When monoclinic ordered Mg$_{0.5}$Zn$_{0.5}$O (Cm, No. 8) is calculated with rigid-ion Morse (force field), the ΔE vs. P3m1 order is -0.573 meV per atom.
We ran r2SCAN+rVV10 on hexagonal AsVSe$_4$ (P$\bar{6}$m2, No. 187) and found that its E$_{form}$ is -0.30 eV/atom.
When VW2N3 (P-6m2) is calculated with PBEsol, the unit-cell parameter a is 2.819 Å, the c-axis length is 8.337 Å, the crystallographic density D$_x$ is 13.33 g cm⁻³ and the mean NN distance is 2.129 Å.
When orthorhombic iron cobalt platinum boride (Fe$_2$CoPtB$_2$) (Pma2, No. 28) is calculated with PBEsol, the magnetization M is 0.83 μB per atom.
We ran PW91 on Sr2MnFeO6 (P4/mmm) (-1.6% biaxial strain in the (100) plane) and found that its magnetization M is 0.69 μB per atom.
When cubic B$_4$SbP$_3$ (P$\bar{4}$3m, No. 215) (+1% biaxial strain parallel to (110)) is calculated with GFN1-xTB (tight binding), the hole effective mass (harmonic mean over directions) is 0.201 m0, the elastic strain energy is 2.775 meV per atom and the average in-plane stress (tensile positive) is 3.365 GPa.
We ran PBE on tetragonal ordered BaZr$_{0.5}$Ti$_{0.5}$O$_3$ (P4/mmm, No. 123) (-4.5% biaxial strain parallel to (001)) and found that its average in-plane stress (tensile positive) is -18.22 GPa.
When YVO3 (P63/mmc) is calculated with r2SCAN (remark: doubtful: it includes the strain energy of another functional's geometry), the E$_{form}$ is -3.21 eV/atom.
When cubic ordered LiZnAs$_{0.25}$P$_{0.75}$ (P$\bar{4}$3m, No. 215) is calculated with r2SCAN, the average volume per atom is 15.9 Å^3/atom.
When orthorhombic tungsten titanium oxide (WTiO$_4$) (Cmmm, No. 65) is calculated with revPBE, the E$_{form}$ is -2.38 eV/atom.
When trigonal intermetallic W$_2$Ta (P$\bar{3}$m1, No. 164) is calculated with LDA (VWN), the D(E) averaged from about 0.2 eV below to about 0.2 eV above E$_F$ is 0.445 states/eV per atom and the Fermi velocity averaged over the Fermi surface is 7.396 10⁵ m/s.
We ran PBE+U on rhombohedral barium copper chromium oxide (BaCu$_3$Cr$_4$O$_{12}$) (R$\bar{3}$, No. 148) and found that its magnetization M is 0.25 μB per atom.